DFT results

1. amorphous In-Ga-Zn oxide (In:Ga:Zn = 2:1:1), defect-free: r2SCAN with semicore states (remark: such values missed their lab check; a learned potential made the glass) mean size of the quadrupole coupling C_Q of ⁶⁷Zn, highest of 8 quenched samples 26.7 MHz, 1σ quench-to-quench scatter of the mean absolute C_Q of ⁶⁷Zn (8 quenched samples) 2.2 MHz, average magnitude of the ⁷¹Ga quadrupole coupling constant C_Q, mean of 8 quenched samples 17.5 MHz, mean size of the quadrupole coupling C_Q of ⁷¹Ga, lowest of 8 quenched samples 15.2 MHz, gallium-71 mean absolute C_Q (max of 8 quenched samples) 19.1 MHz, 1σ configurational spread of the mean ⁷¹Ga quadrupole coupling magnitude C_Q among 8 quenched configurations 1.3 MHz
2. amorphous In-Zn oxide (In:Zn = 1:5), 60 Zn atoms, defect-free, quenched sample 5: r2SCAN with semicore states (remark: such values missed their lab check; a learned potential made the glass) all-site mean magnitude of C_Q (eQV_zz/h) for ⁶⁷Zn 19.6 MHz, average absolute nuclear quadrupole coupling constant (C_Q) of ⁶⁷Zn for the 52 sites with 4-fold oxygen coordination 20.5 MHz, average absolute nuclear quadrupole coupling constant (C_Q) of ⁶⁷Zn for the 8 sites with 5-fold oxygen coordination 14.0 MHz